{"compound": "Ni2AuGa intermetallic", "space_group": "P4/mmm, #123", "system": "biaxial ε_∥ = +2.4%, (001) plane", "method": "HSE06", "softest optical mode frequency at q = 0 (negative if unstable) [1/cm]": 91.20}